First-principles data

Mo substituting for Ru at the coincidence interface of RuAl(110) with Ta-terminated WC-type TaN(0001) (substituting for Ru 3.4 Å from the interface plane, one solute atom per 1.51 nm², matched at 6:10 surface cells, rotated by 24.7°, TaN strained by 1.6% and -0.5%) was studied in r²SCAN (remark: not checked against measurements; an idealized interface, with no sites tried inside the TaN), where its solute segregation energy, referenced to a substitutional site in bulk RuAl (negative values favour segregation) equals 0.06 eV.
Within r²SCAN, Ni substituting for Al at the coincidence interface of RuAl(110) with O-terminated α-quartz SiO2(0001) (substituting for Al 0.6 Å from the interface plane, one solute atom per 1.26 nm², matched at 10:6 surface cells, rotated by 0°, SiO2 strained by 1.1% and -1%) (remark: not checked against measurements; an idealized interface, with no sites tried inside the SiO2; the partner has distorted; the host has moments that may be an artifact; the interface was relaxed in a higher electronic state) is found to have a solute segregation energy, referenced to a substitutional site in bulk RuAl (negative values favour segregation) of -0.29 eV.
Within r²SCAN, Ti substituting for Al at the Σ7 (321)[-111] symmetric tilt grain boundary in CsCl-type RuAl (substituting on the most open Al site, one solute atom per 1.00 nm²) (remark: not checked against measurements) is found to have a solute segregation energy, referenced to a substitutional site in bulk RuAl (negative values favour segregation) of 0.04 eV.